DFT results

ThPt₂Si₂ (space group Immm, #71), Si_Pt×, -1.2% biaxial strain in the (100) plane, 25-atom supercell / r²SCAN / DOS within ~0.4 eV of EF: 0.385 states/eV per atom
(1 0 0) Li₂FeNiO₄ surface (space group I-4m2, #119), 3.9-Å-thick slab / LDA / magnetic moment: 0.37 Bohr magnetons per atom